Calculated properties

Zr8OsRu (P-1) was studied in r2SCAN, where its mean bond length at the Os site for 8-fold coordination equals 2.825 Å. OsRuTa6 (C2/m, #12) was studied in r2SCAN, where its mean bond length at the Os site for 8-fold coordination equals 2.784 Å.